DFT results

TiN (space group Fm-3m), cleavage through a sheet of Mn on Ti sites in the (100) plane, 2.79 Mn per nm² or 1 per 4 primitive cells of the plane, neutral cell, cut between atomic planes 2.12 Å apart, with Ti and N outermost on both sides by r²SCAN+rVV10 on r²SCAN geometries (remark: not checked against measurements) -> change in the relaxed work of separation per Mn atom (its segregation energy from the crystal to the new surface, negative if it embrittles) -0.53 eV, relative change in the relaxed work of separation (from the pure crystal's) -6.6 %, relaxed work of separation (both faces together) 3.34 J/m²